Calculated properties

| Formula | Method | Δz of Ti from the topmost clean-surface atoms (positive outward) [angstrom] | Ti off-centering distance [angstrom] | Shortest Ti–Ni distance [angstrom] | Shortest Ti–Al distance [angstrom] | net Bader charge of Ti [e] | Maximum displacement of the host atoms [angstrom] |
|---|---|---|---|---|---|---|---|
| Ti in place of one Al atom in the top plane of the Al-terminated NiAl(100) surface | rev-vdW-DF2 | 0.27 | 0.27 | 2.58 | 2.88 | 1.04 | 0.05 |